Calculated properties

Crystal, Symmetry, Theory, Calculated energy band gap [eV]
NiPtRhW, No. 119, DFT-HSE06, 0.0